DFT results

crystal  system  theory  remark  result
neutral Mn atom interacting with a neutral Ir atom in vacuum  most stable electronic state found, E = 0 for the dissociated atoms  scalar-relativistic CCSD(T)  not checked against measurements; lacks spin-orbit coupling, which matters here  pair interaction energy at an interatomic distance of 1.6 Å 5.418 eV; pair interaction energy at an interatomic distance of 2 Å -0.884 eV
neutral V atom interacting with a neutral Sr atom in vacuum  most stable electronic state found, E = 0 for the dissociated atoms  scalar-relativistic CCSD(T)  not checked against measurements; less sure, as one determinant describes the pair poorly  pair interaction energy at an interatomic distance of 1.3 Å 35.56 eV; pair interaction energy at an interatomic distance of 1.8 Å 4.842 eV; pair interaction energy at an interatomic distance of 2 Å 2.382 eV; pair interaction energy at an interatomic distance of 2.2 Å 1.311 eV; pair interaction energy at an interatomic distance of 2.6 Å 0.593 eV
neutral Ru atom interacting with a neutral Os atom in vacuum  most stable electronic state found, E = 0 for the dissociated atoms  scalar-relativistic ωB97M-V  not checked against measurements; lacks spin-orbit coupling, which matters here  pair interaction energy at an interatomic distance of 1.8 Å -0.521 eV; pair interaction energy at an interatomic distance of 2 Å -1.671 eV
neutral Li atom interacting with a neutral K atom in vacuum  most stable electronic state found, E = 0 for the dissociated atoms  scalar-relativistic Hartree-Fock  not checked against measurements  pair interaction energy at an interatomic distance of 0.6 Å 119.7 eV; pair interaction energy at an interatomic distance of 0.7 Å 81.18 eV; pair interaction energy at an interatomic distance of 0.8 Å 57.18 eV; pair interaction energy at an interatomic distance of 0.9 Å 40.37 eV; pair interaction energy at an interatomic distance of 1 Å 28.25 eV; pair interaction energy at an interatomic distance of 1.1 Å 19.73 eV